Computed values

crystal, space group, system, method, calculated Eg [eV]
Mg2AsN3, Cmc2_1, -, HSE06, 4.16
Ca4Mg3H14, P-62m, start: r²SCAN, GW (G0W0 from r²SCAN), 5.56
Ga4Cr2O9, P-3c1, -, HSE06, 4.91
BeGeAs2, I-42d, -, an optimally tuned hybrid with spin-orbit coupling, 1.25